Calculated properties

Within r2SCAN+rVV10//rev-vdW-DF2, the reaction SiH2Cl2* → SiHCl2* + H* on Si-terminated NbSi2(10-12) precovered with 13.7 Si per nm² (1.53 nm² cell) (remark: the same calculation in rev-vdW-DF2 missed its lab check on clean surfaces' barriers; the layer has a lower arrangement that the search missed; the surface itself rearranges) is found to have an intrinsic activation energy of the surface step, from the adsorbed reactant of 0.62 eV and an ETS − E(gas-phase reactant) of 0.19 eV.
The S-Te pair (S_Si–Te_Si) in Si (overall spin moment 1 μB when the defect charge is +1, 0 μB when it is 0) was studied in HISS (remark: depends on the cell's size; such values missed their lab check), where its reorganisation energy λ for q = +1, starting at the q = 0 equilibrium geometry equals 0.01 eV, its Huang–Rhys factor on the q = +1 potential energy surface, starting from the q = 0 structure equals 0.45, its effective mode energy in charge state +1, one-dimensional +1/0 configuration coordinate equals 21 meV, its reorganisation energy λ for q = 0, starting at the q = +1 equilibrium geometry equals 0.01 eV, its Huang–Rhys factor on the q = 0 potential energy surface, starting from the q = +1 structure equals 0.44 and its effective mode energy in charge state 0, one-dimensional +1/0 configuration coordinate equals 20 meV.
Within r2SCAN-D4/SMD//B3LYP-D4, the aqueous cleavage of the Ta-O bond of TaO(OH)2-OTaO(OH)2 (a cluster model of Ta2O5) by H2O2 (keeping its O-O bond) (3 further explicit waters, etchant at 1 mol/L, a path on which the metal first binds the new group) (remark: this method missed its lab check; the change with temperature is unreliable; the metal has fewer neighbors than in many solids, so may react far more easily than its film; the metal may hold too few waters; ωB97M-V's barriers on metals are below measured ones; forms with a further bridge, which can be much lower, were left out) is found to have a common logarithm of the transition-state theory (TST) rate per bond per second in 1 molar etchant at 80 °C of 2.4.
An O atom (bonded to 4 Zn; 3.70 Å from the defect) at an O vacancy with one H 3.7 Å away (charge -1; as H on metal; the missing O was bonded to 2 Ga and 1 Zn; the metals nearest to the vacant site are Zn at 1.4 Å, In at 1.9 Å, Zn at 2.3 Å, Ga at 3.0 Å and Zn at 3.3 Å) in amorphous In-Ga-Zn-O (In:Ga:Zn = 1:1:2) was studied in HSE06 on r2SCAN geometries (remark: such values missed their lab check; a learned potential made the glass; metals trap two of the electrons, and in HSE06 such forms are almost never as stable as charge +1), where its NQCC C_Q for ¹⁷O equals 1.16 MHz.
Within r2SCAN+rVV10, a gain peak (mostly the O-H stretch of hydrogen-bonded OH bonded to Si; the lower in wavenumber of 2 such) in the infrared difference spectrum (after less before, reacting groups only, field normal to the surface, 20 cm-1 line width) of the step O-SiMe3* + SiH(NMe2)3 → O-SiH(NMe2)2* + SiMe3(NMe2) (earlier: SiMe3(NMe2) binds at O-H and loses NMe2 as HNMe2) on (101) surface of α-cristobalite SiO2 with 4.9 Q³ silanols/nm² (cell area 1.6 nm²) (remark: such values missed their lab check in r2SCAN+rVV10; the product may have lower forms) is found to have a harmonic vibrational wavenumber ν̃ of 2756 cm⁻¹.
substitutional aluminum (Al_In) near the interface in an amorphous Al2O3-on-In3GaZn2O8 stack, both layers amorphous (at a depth of 3.1 Å in amorphous In3GaZn2O8 from interface 1, 4-fold coordinated by O) was studied in HSE06 (remark: one site in one model), where its net spin moment, q = 0 equals 0.00 μB, its nearest-neighbor distance of the Al atom, to O, charge state 0 equals 1.752 Å and its IAO-based partial atomic charge on Al at total charge 0 equals 1.29 e.
Within RPBE on r2SCAN geometries, substitutional La on the W site in amorphous W2C (mean across local environments, one per site) (remark: not checked against measurements; a learned potential made the glass; some hops end in hardly any well; some hops differ from the host atom's; only 1 site gave a value; sites were chosen for an easy hop of the host's atom) is found to have a ΔEa vs W self-diffusion, vacancy hop (barrier difference − binding) of -1.87 eV.
the gas-phase dissociative ionization e⁻ + Cu(nacnac)(NCMe) → Cu(nacnac)⁺ + MeCN + 2 e⁻ (NCMe: acetonitrile, nacnac: N,N'-dimethyl-2,4-pentanediiminato) was studied in PBE0-D3(BJ)//ωB97X-D3(BJ) (remark: not checked against measurements), where its thermochemical threshold at 0 K equals 7.60 eV.
Within LAK on r2SCAN geometries, rhombohedral InGaZnO4 (R3m) with Ta substituting for 11.1% of the Ga (1.4×10²¹ dopants per cm³) (crystal with separate Ga and Zn layers, neutral dopants in a periodic supercell, undoped r2SCAN lattice parameters, Cs site symmetry, without SOC) (remark: the same calculation in HSE06 missed its lab check; another form is close in energy, and other methods may prefer it) is found to have a theoretical change in the gap between the host-like VBM and CBM on doping of 0.098 eV.
Within RPBE//r2SCAN+rVV10, the reaction O-H* + HfCl4 → O-HfCl3* + HCl (first ligand exchange) on chlorinated α-Al2O3(0001) (5.1 nm⁻² terminal Cl, 5.1 nm⁻² bridging OH) (1.37 nm² supercell) (remark: not checked against measurements) is found to have an adsorption energy E_ads of the reactant (negative = exothermic) of 0.95 eV, a net energy change from isolated reactants to isolated products of 2.86 eV, an overall reaction energy at the most favourable site found (isolated reactants → isolated products) of 3.20 eV and an E(adsorbed products before desorption) − E(separated reactants) of 3.91 eV.
the elementary step CH3C(CH3)OH* + * → CH3C(CH3)O* + H* on Pt(111) was studied in RPBE//rev-vdW-DF2, where its intrinsic activation energy of the surface step, from the adsorbed reactant equals 0.93 eV.
The vacancy-H pair (V_B–H_i) in zinc-blende BN (charge 0, spin 1, about C3v symmetry, nucleus: B with 4 N at 1.51 to 1.58 Å, 1.51 Å from the atom with the most spin, mean of 3 alike) was studied in r2SCAN on HSE06 geometries (remark: in a test radical the isotropic part was over 25% off the all-electron value), where its isotropic component of the boron-11 hyperfine interaction equals -9.53 MHz and its ¹¹B anisotropic hyperfine constant b (A∥ = a + 2b) equals 1.00 MHz.
6L WSe2 (AbA/CaC/AbA/BcB/AbA/BcB) (stacking sequence read from the bottom up, capital letters denote anions) was studied in rev-vdW-DF2 (remark: not checked against measurements; sensitive to the choice of valence shells), where its interlayer gap d between layers 1 and 2 from the bottom, measured between facing atomic planes equals 3.184 Å, its interlayer gap d between layers 2 and 3 from the bottom, measured between facing atomic planes equals 3.185 Å, its interlayer gap d between layers 3 and 4 from the bottom, measured between facing atomic planes equals 3.184 Å, its interlayer gap d between layers 4 and 5 from the bottom, measured between facing atomic planes equals 3.184 Å and its interlayer gap d between layers 5 and 6 from the bottom, measured between facing atomic planes equals 3.185 Å.
Within r2SCAN ΔSCF on r2SCAN+rVV10 geometries, a C atom (bonded to 4 C; one of 2 alike) of intact adsorbed 2,2,6,6-tetramethyl-3,5-heptanedione (enol) on bare Mo(110) (coverage 0.65 per nm²) (remark: not checked against measurements) is found to have a core-level C 1s binding-energy shift (relative to C bonded to 4 C in gaseous Hthd, a mean over 2 such atoms, after adding the adsorbate-free surface's work function) of -0.77 eV, an initial-state part of the C 1s shift (relative to C bonded to 4 C in gaseous Hthd, a mean over 2 such atoms, after adding the adsorbate-free surface's work function) of 1.16 eV and a final-state (screening) part of the C 1s shift (relative to C bonded to 4 C in gaseous Hthd, a mean over 2 such atoms, after adding the adsorbate-free surface's work function) of -1.93 eV.
Within harmonic transition-state theory on RPBE//rev-vdW-DF2, the dissociation of adsorbed SiCl2F2 into adsorbed SiCl2F and F on Ni/Si-terminated NiSi(010) (b < a < c setting) (remark: the path may rise further; only an estimate, as no saddle converged) is found to have a log10 of the reverse rate coefficient in s⁻¹ per surface site at 300 °C, for unit coverages of the reacting species of -1.5 and a reactive sticking coefficient at 300 °C (log10) of -15.4.
Within ωB97M-V/SMD//B3LYP-D4, the first transition state in the aqueous cleavage of the Si-N bond of SiF3-N(SiH3)2 (a cluster model of silicon nitride) by acid hydrolysis with H3O⁺ (6 further explicit waters, etchant at 1 mol/L, associative path; at this point: Si-O forms) is found to have a Wiberg bond index of the Si–N bond to the leaving group of 0.80, an IAO charge on the central Si atom of 2.01 e, a partial charge on the leaving nitrogen from intrinsic atomic orbital analysis of -1.35 e and a WBI of the forming Si–O bond of 0.20.